We ran HSE06 on r2SCAN geometries on an In atom (neighbours O at 2.03, 2.14 and 2.27 Å; H at 1.94 Å; nearest metal In at 2.99 Å; 1.79 Å from the defect) at an O vacancy holding one H (charge 0; as H on metal; the missing O was bonded to 2 In and 2 Zn; nearest metals In at 1.8 Å, In at 2.2 Å, Zn at 2.3 Å, Zn at 2.5 Å and Ga at 4.0 Å) in low-density amorphous structure of InGaZnO₄ at 5.24 grams per cubic centimetre (remark: not checked against measurements; a learned potential made the glass; this method's Ga and In couplings were 30 to 70% too small in two measured radicals; the isotropic part lacks core polarization; this form is never the stable one in HSE06) and found that its ¹¹⁵In hyperfine tensor average (A_xx + A_yy + A_zz)/3 is 983 MHz, its principal ¹¹⁵In hyperfine coupling constant of least magnitude is 950 MHz, its ¹¹⁵In A-tensor principal value (middle by absolute value) is 960 MHz and its strongest principal hyperfine coupling to the indium-115 nucleus is 1039 MHz.